At the PET-MAD-S 1.6 (machine-learned potential) level, Lu₄Bi₃P (Pm3̄m) (on the lattice of Lu4Sb3P) shows a bulk modulus of 78 GPa.

At the LDA level, Ge₂BiSb₃Te₈ (R3m) shows a volume of 29.9 Å³ per atom.

According to PBEsol, a 2D slab of MoTe₂ (remark: doubtful) has an electron effective mass of 0.57 electron masses.

At the PBE level, wurtzite GaN (P63mc) (+4.5% biaxial strain in the (0001) plane) shows a lowest optical phonon at the zone centre (negative if imaginary) of 137.5 cm⁻¹.